First-principles data

crystal	symmetry	system	functional	calculated largest gap near EF [eV]	calculated electronic gap between occupied and empty levels [eV]
HfSnO4	P-421m	-	DFT-HSE06	4.483	4.483
MgPb2SnS4	P-1	Bi-on-Mg substitution (Bi_Mg), 1-in-4 replacement	DFT-HSE06	0.678	0.000
ScAgSe2	P-3m1	Ti-on-Sc substitution (Ti_Sc), 1-in-9 replacement	DFT-r2SCAN	0.434	0.000
InGa4Al3As8	Pm	Hg substituting for Al (site 1 of 3), 1 in 6	TASK	1.186	0.000